Calculations on a complex of a F atom occupying an O lattice site and a La vacancy in hexagonal La₂O₃ [P3̄m1] (charge -3, spin 1/2, on the O site with 4 La at a mean 2.39 Å, about Cs symmetry, nucleus: La with 6 O at 2.38 to 2.73 Å and 1 F at 2.48 Å, with the most spin, mean of 2 alike) with DFT-HSE06 (remark: hardly checked against measurements for such a metal; the orbital term is left out, and may be large; the isotropic part lacks core polarization) yield a ¹³⁹La Fermi contact hyperfine coupling of -6.70 MHz and an anisotropic ¹³⁹La hyperfine coupling constant b (A∥ = a + 2b) of 5.63 MHz.